DFT results

When the reaction Si-N + H2O → Si-OH + H-N of one molecule with one Si-N bond in a-SiN:H with 20 at.% H (Si44N62H26 model) (for one representative 1.8 Å Si–N bond, attacked Si coordinated by 4 N, leaving N by 3 Si, at 113° and 140° to the breaking bond) is calculated with PBE0-D3(BJ) on r²SCAN+rVV10 geometries (remark: the glass is a bond-switching model), the computed gamma-point energy gap of the simulation cell before exposure to the molecule is 6.19 eV and the computed zone-centre energy gap of the cell before the neighbouring molecule reacts is 6.14 eV. We ran PBE0-D3(BJ) on r²SCAN+rVV10 geometries on the reaction Mg-O + H2O → Mg-OH + H-O of one molecule with one Mg-O bond in CaMgSi2O6 with an amorphous structure (at one 1.91 Å bond picked as typical, with the attacked Mg bonded to 4 O, and the leaving O to 1 Si, 1 Mg and 1 Ca at angles of 98° and 142° to the bond) (remark: a learned potential made the glass) and found that its computed gamma-point energy gap of the simulation cell before exposure to the molecule is 6.69 eV and its computed zone-centre energy gap of the cell before the neighbouring molecule reacts is 6.77 eV. We ran PBE0-D3(BJ) on r²SCAN+rVV10 geometries on the reaction Si-H + H2O → Si-OH + H2 of one molecule with one Si-H bond in a-SiCN:H with 39 at.% H (modeled as Si36N22C28H54) (local environment of one typical 1.49 Å bond: 1 H, 1 N and 2 C around the attacked Si, 1 Si on the leaving H) (remark: the glass is a bond-switching model) and found that its computed gamma-point energy gap of the simulation cell before exposure to the molecule is 5.67 eV, its computed zone-centre energy gap of the cell before the neighbouring molecule reacts is 5.68 eV, its computed transition-state band gap at Γ is 5.66 eV and its computed supercell band gap at Γ in the product state is 5.63 eV. We ran r²SCAN+rVV10 on the reaction B-C + H2 → B-H + H-C of one molecule with one B-C bond in amorphous SiBCN with 8% H (modelled as Si28B24N54C8H10) (at one 1.72 Å bond picked for a low transition state, with the attacked B bonded to 1 N and 2 C, and the leaving C to 4 B at angles of 87°, 109° and 119° to the bond) (remark: the glass is a bond-switching model; this glass's gap and easiest reactions may be those of defects) and found that its computed gamma-point energy gap of the simulation cell before exposure to the molecule is 2.25 eV, its computed zone-centre energy gap of the cell before the neighbouring molecule reacts is 2.25 eV, its computed transition-state band gap at Γ is 2.23 eV and its computed supercell band gap at Γ in the product state is 2.16 eV. We ran r²SCAN+rVV10 on the reaction Hf-O + CH3OH → Hf-OCH3 + H-O of one molecule with one Hf-O bond in HfO2 with an amorphous structure (one typical site with d(Hf–O) = 2.17 Å, CN(attacked Hf) = 7 O, CN(leaving O) = 4 Hf, ∠Hf–O–Hf = 101°, 106° and 130° to this bond) (remark: a learned potential made the glass; the attacked bond doesn't fully break) and found that its computed supercell band gap at Γ in the product state is 3.93 eV. We ran PBE0-D3(BJ) on r²SCAN+rVV10 geometries on the reaction Si-Si + NH3 → Si-NH2 + H-Si of one molecule with one Si-Si bond in hydrogenated amorphous silicon carbide (a-SiC:H, 42 at.% H, Si40C44H60 cell) (at one 2.39 Å bond picked for a low product, with the attacked Si bonded to 1 H, 2 C and 1 Si, and the leaving Si to 2 C and 2 Si at angles of 95°, 115° and 130° to the bond) (remark: the glass is a bond-switching model) and found that its computed gamma-point energy gap of the simulation cell before exposure to the molecule is 4.35 eV, its computed zone-centre energy gap of the cell before the neighbouring molecule reacts is 4.38 eV, its computed transition-state band gap at Γ is 4.31 eV and its computed supercell band gap at Γ in the product state is 4.36 eV. We ran PBE0-D3(BJ) on r²SCAN+rVV10 geometries on the reaction P-O + HF → P-F + H-O of one molecule with one P-O bond in borophosphosilicate glass (BPSG) with 3 B and 2 P atoms per 14 Si atoms (Si28B6P4O75 cell) (P–O scission at a site chosen as representative, 1.56 Å bond, target P bound to 4 O, leaving-group O shared by 1 P and 1 Si with a bridging angle of 151°) (remark: the glass is a bond-switching model) and found that its computed gamma-point energy gap of the simulation cell before exposure to the molecule is 7.81 eV, its computed zone-centre energy gap of the cell before the neighbouring molecule reacts is 7.81 eV and its computed supercell band gap at Γ in the product state is 7.80 eV. When the reaction Si-O + H2 → Si-H + H-O of one molecule with one Si-O bond in organosilicate glass (SiCOH) with CH3/Si = 2/3 (Si27C18O45H54 model) (single site chosen for a low-energy transition state: bond length 1.63 Å, Si under attack with 3 O and 1 C neighbors, departing O with 2 Si neighbors and a bond angle of 134°) is calculated with PBE0-D3(BJ) on r²SCAN+rVV10 geometries (remark: the glass is a bond-switching model), the computed gamma-point energy gap of the simulation cell before exposure to the molecule is 7.88 eV, the computed zone-centre energy gap of the cell before the neighbouring molecule reacts is 7.96 eV, the computed transition-state band gap at Γ is 6.95 eV and the computed supercell band gap at Γ in the product state is 7.74 eV. We ran PBE0-D3(BJ) on r²SCAN+rVV10 geometries on the reaction In-O + H2O → In-OH + H-O of one molecule with one In-O bond in InGaZnO4 with an amorphous structure (at one 2.09 Å bond picked as typical, with the attacked In bonded to 5 O, and the leaving O to 1 Ga, 1 Zn and 1 In at angles of 102° and 137° to the bond) (remark: a learned potential made the glass; the attacked bond doesn't fully break) and found that its computed transition-state band gap at Γ is 3.34 eV. When the reaction Sc-O + H2O → Sc-OH + H-O of one molecule with one Sc-O bond in Sc2O3 with an amorphous structure (at one 2.11 Å bond picked for a low transition state and for a low product, with the attacked Sc bonded to 6 O, and the leaving O to 4 Sc at angles of 101°, 104° and 113° to the bond) is calculated with PBE0-D3(BJ) on r²SCAN+rVV10 geometries (remark: a learned potential made the glass), the computed gamma-point energy gap of the simulation cell before exposure to the molecule is 5.94 eV and the computed zone-centre energy gap of the cell before the neighbouring molecule reacts is 6.01 eV. When the reaction Si-O + NH3 → Si-NH2 + H-O of one molecule with one Si-O bond in Al2SiO5 with an amorphous structure (single site picked for low TS energy, d(Si–O) = 1.61 Å, attacked Si coordination 4 O, leaving O coordination 1 Si + 1 Al, ∠Si–O–Al = 122°) is calculated with r²SCAN+rVV10 (remark: a learned potential made the glass), the computed gamma-point energy gap of the simulation cell before exposure to the molecule is 4.53 eV and the computed zone-centre energy gap of the cell before the neighbouring molecule reacts is 4.50 eV. When the reaction Si-O + H2O → Si-OH + H-O of one molecule with one Si-O bond in phosphosilicate glass with one P to eight Si (modelled as Si32P4O74) (at one 1.6 Å bond picked as typical, with the attacked Si bonded to 4 O, and the leaving O to 2 Si at an angle of 161° to the bond) is calculated with PBE0-D3(BJ) on r²SCAN+rVV10 geometries (remark: the glass is a bond-switching model), the computed gamma-point energy gap of the simulation cell before exposure to the molecule is 7.93 eV, the computed zone-centre energy gap of the cell before the neighbouring molecule reacts is 7.62 eV, the computed transition-state band gap at Γ is 7.72 eV and the computed supercell band gap at Γ in the product state is 7.86 eV. When the reaction Ge-O + HF → Ge-F + H-O of one molecule with one Ge-O bond in GeO2 with an amorphous structure (at one 1.76 Å bond picked as typical, with the attacked Ge bonded to O at 1.75, O at 1.76, O at 1.77 and O at 1.77 Å, and the leaving O to 2 Ge at an angle of 126° to the bond) is calculated with PBE0-D3(BJ) on r²SCAN+rVV10 geometries (remark: a learned potential made the glass), the computed gamma-point energy gap of the simulation cell before exposure to the molecule is 5.71 eV and the computed zone-centre energy gap of the cell before the neighbouring molecule reacts is 5.61 eV. We ran PBE0-D3(BJ) on r²SCAN+rVV10 geometries on the reaction Si-CH3 + H2O → Si-OH + CH4 of one molecule with one Si-CH3 bond in Si30C10O55H30 supercell representing OSG (SiCOH) with 1 terminal methyl per 3 Si (at one 1.83 Å bond picked as typical, with the attacked Si bonded to O at 1.61, O at 1.63, O at 1.65 and C at 1.83 Å, and the leaving C to 3 H and 1 Si at angles of 110°, 111° and 112° to the bond) (remark: the glass is a bond-switching model) and found that its computed gamma-point energy gap of the simulation cell before exposure to the molecule is 8.08 eV, its computed zone-centre energy gap of the cell before the neighbouring molecule reacts is 7.93 eV, its computed transition-state band gap at Γ is 7.55 eV and its computed supercell band gap at Γ in the product state is 8.04 eV. When the reaction Si-H + HF → Si-F + H2 of one molecule with one Si-H bond in Si-rich a-SiN:H with 13 at.% H (Si52N56H16 model) (at one 1.49 Å bond picked for a low transition state, with the attacked Si bonded to 1 H, 2 N and 1 Si, and the leaving H to 1 Si) is calculated with PBE0-D3(BJ) on r²SCAN+rVV10 geometries (remark: the glass is a bond-switching model), the computed gamma-point energy gap of the simulation cell before exposure to the molecule is 4.08 eV, the computed zone-centre energy gap of the cell before the neighbouring molecule reacts is 4.05 eV, the computed transition-state band gap at Γ is 4.09 eV and the computed supercell band gap at Γ in the product state is 4.07 eV. We ran PBE0-D3(BJ) on r²SCAN+rVV10 geometries on the reaction Si-C + H2 → Si-H + H-C of one molecule with one Si-C bond in amorphous Si40O40N18C10H14 cell representing SiOCN with 11 at.% H (at one 1.99 Å bond picked for a low transition state, with the attacked Si bonded to 2 O, 1 N and 1 C, and the leaving C to 4 Si at angles of 101°, 109° and 119° to the bond) (remark: the glass is a bond-switching model) and found that its computed gamma-point energy gap of the simulation cell before exposure to the molecule is 6.46 eV, its computed zone-centre energy gap of the cell before the neighbouring molecule reacts is 6.49 eV, its computed transition-state band gap at Γ is 5.73 eV and its computed supercell band gap at Γ in the product state is 6.57 eV. We ran PBE0-D3(BJ) on r²SCAN+rVV10 geometries on the reaction Al-O + H2O → Al-OH + H-O of one molecule with one Al-O bond in Al2O3 with an amorphous structure (for one representative 1.79 Å Al–O bond, attacked Al coordinated by 4 O, leaving O by 3 Al, at 125° and 134° to the breaking bond) (remark: a learned potential made the glass; the attacked bond doesn't fully break) and found that its computed transition-state band gap at Γ is 6.14 eV and its computed supercell band gap at Γ in the product state is 6.19 eV. When the reaction Sr-O + H2O → Sr-OH + H-O of one molecule with one Sr-O bond in amorphous SrTiO3 (at one 2.76 Å bond picked for a low transition state, with the attacked Sr bonded to 7 O, and the leaving O to 2 Ti and 2 Sr at angles of 93°, 95° and 135° to the bond) is calculated with r²SCAN+rVV10 (remark: a learned potential made the glass; the attacked bond doesn't fully break), the computed transition-state band gap at Γ is 3.42 eV and the computed supercell band gap at Γ in the product state is 3.40 eV. When the reaction Si-O + H2O → Si-OH + H-O of one molecule with one Si-O bond in low-density amorphous SiO2 (a single typical 1.61 Å bond between the attacked Si (bound to 4 O) and the leaving O (bound to 2 Si, bond angle 146°)) is calculated with PBE0-D3(BJ) on r²SCAN+rVV10 geometries (remark: the glass is a bond-switching model), the computed gamma-point energy gap of the simulation cell before exposure to the molecule is 8.24 eV, the computed zone-centre energy gap of the cell before the neighbouring molecule reacts is 7.71 eV, the computed transition-state band gap at Γ is 7.69 eV and the computed supercell band gap at Γ in the product state is 8.19 eV. We ran PBE0-D3(BJ) on r²SCAN+rVV10 geometries on the reaction Zr-O + H2 → Zr-H + H-O of one molecule with one Zr-O bond in amorphous ZrO2 (at one 2.02 Å bond picked as typical, with the attacked Zr bonded to 7 O, and the leaving O to 3 Zr at angles of 107° and 145° to the bond) (remark: a learned potential made the glass; the attacked bond doesn't fully break) and found that its computed transition-state band gap at Γ is 4.89 eV and its computed supercell band gap at Γ in the product state is 5.41 eV. We ran PBE0-D3(BJ) on r²SCAN+rVV10 geometries on the reaction Ti-O + NH3 → Ti-NH2 + H-O of one molecule with one Ti-O bond in TiO2 with an amorphous structure (for one representative 1.92 Å Ti–O bond, attacked Ti coordinated by 6 O, leaving O by 3 Ti, at 97° and 155° to the breaking bond) (remark: a learned potential made the glass) and found that its computed gamma-point energy gap of the simulation cell before exposure to the molecule is 4.96 eV and its computed zone-centre energy gap of the cell before the neighbouring molecule reacts is 4.72 eV. We ran PBE0-D3(BJ) on r²SCAN+rVV10 geometries on the reaction Si-Si + H2O → Si-OH + H-Si of one molecule with one Si-Si bond in amorphous H12Si108 (a-Si:H, 10 at.% H) (representative site, bond length 2.37 Å, first shell of attacked Si: 4 Si, first shell of leaving Si: 4 Si at 90°, 96°, 116° to the bond) (remark: a learned potential made the glass) and found that its computed gamma-point energy gap of the simulation cell before exposure to the molecule is 2.33 eV, its computed zone-centre energy gap of the cell before the neighbouring molecule reacts is 2.31 eV and its computed supercell band gap at Γ in the product state is 2.33 eV. We ran PBE0-D3(BJ) on r²SCAN+rVV10 geometries on the reaction Si-O + H2O → Si-OH + H-O of one molecule with one Si-O bond in amorphous Si2N2O (at one 1.64 Å bond picked as typical, with the attacked Si bonded to 1 O and 3 N, and the leaving O to 2 Si at an angle of 128° to the bond) (remark: a learned potential made the glass; the attacked bond doesn't fully break) and found that its computed transition-state band gap at Γ is 5.25 eV and its computed supercell band gap at Γ in the product state is 5.39 eV. When the reaction Si-O + HF → Si-F + H-O of one molecule with one Si-O bond in amorphous SiOₓ with x = 1.5 (modelled as Si44O66) (at one 1.64 Å bond picked as typical, with the attacked Si bonded to 4 O, and the leaving O to 2 Si at an angle of 124° to the bond) is calculated with r²SCAN+rVV10 (remark: the glass is a bond-switching model), the computed gamma-point energy gap of the simulation cell before exposure to the molecule is 3.39 eV, the computed zone-centre energy gap of the cell before the neighbouring molecule reacts is 3.35 eV and the computed supercell band gap at Γ in the product state is 3.41 eV. When the reaction Si-N + HF → Si-F + H-N of one molecule with one Si-N bond in Si4O5N2 with an amorphous structure (single 1.62 Å bond picked for low TS energy, attacked Si 4-fold coordinated by N, leaving N 2-fold coordinated by Si, bond angle at that N 142°) is calculated with r²SCAN+rVV10 (remark: a learned potential made the glass; the attacked bond doesn't fully break), the computed transition-state band gap at Γ is 4.69 eV and the computed supercell band gap at Γ in the product state is 4.55 eV. We ran PBE0-D3(BJ) on r²SCAN+rVV10 geometries on the reaction Si-O + H2O → Si-OH + H-O of one molecule with one Si-O bond in Hf2Si2O5N2 with an amorphous structure (Si–O scission at a site chosen as representative, 1.59 Å bond, target Si bound to 4 O, leaving-group O shared by 1 Si and 1 Hf with a bridging angle of 129°) (remark: a learned potential made the glass) and found that its computed gamma-point energy gap of the simulation cell before exposure to the molecule is 5.32 eV and its computed zone-centre energy gap of the cell before the neighbouring molecule reacts is 5.43 eV. We ran PBE0-D3(BJ) on r²SCAN+rVV10 geometries on the reaction Si-O + HF → Si-F + H-O of one molecule with one Si-O bond in MgSiO3 with an amorphous structure (for one 1.59 Å Si–O bond chosen for a low-energy transition state, attacked Si bonded to 4 O, leaving O bonded to 1 Si and 2 Mg at 90° and 135° to that bond) (remark: a learned potential made the glass) and found that its computed gamma-point energy gap of the simulation cell before exposure to the molecule is 6.06 eV and its computed zone-centre energy gap of the cell before the neighbouring molecule reacts is 5.96 eV. When the reaction Si-F + NH3 → Si-NH2 + HF of one molecule with one Si-F bond in fluorinated silicate glass (SiOF) containing 7 at.% F (Si36F8O68 cell) (scissile bond 1.58 Å, one site picked for low product energy, Si reaction center bound to 1 F and 3 O, departing F bound to 1 Si) is calculated with PBE0-D3(BJ) on r²SCAN+rVV10 geometries (remark: the glass is a bond-switching model), the computed gamma-point energy gap of the simulation cell before exposure to the molecule is 8.41 eV, the computed zone-centre energy gap of the cell before the neighbouring molecule reacts is 7.91 eV, the computed transition-state band gap at Γ is 7.90 eV and the computed supercell band gap at Γ in the product state is 6.88 eV. When the reaction In-O + H2O → In-OH + H-O of one molecule with one In-O bond in In2O3 with an amorphous structure (one typical site with d(In–O) = 2.15 Å, CN(attacked In) = 5 O, CN(leaving O) = 4 In, ∠In–O–In = 96°, 102° and 110° to this bond) is calculated with PBE0-D3(BJ) on r²SCAN+rVV10 geometries (remark: a learned potential made the glass; the molecule falls apart with no barrier; the attacked bond doesn't fully break), the computed supercell band gap at Γ in the product state is 2.82 eV. We ran PBE0-D3(BJ) on r²SCAN+rVV10 geometries on the reaction Si-O + NH3 → Si-NH2 + H-O of one molecule with one Si-O bond in amorphous Si42C10O64 cell representing H-free SiOC with 9 at.% C (one 1.68 Å bond screened for low saddle-point and product energies, nearest neighbours 3 O plus 1 C for the attacked Si and 2 Si for the leaving O, whose bond angle is 125°) (remark: the glass is a bond-switching model) and found that its computed gamma-point energy gap of the simulation cell before exposure to the molecule is 7.16 eV, its computed zone-centre energy gap of the cell before the neighbouring molecule reacts is 7.16 eV, its computed transition-state band gap at Γ is 7.14 eV and its computed supercell band gap at Γ in the product state is 7.36 eV.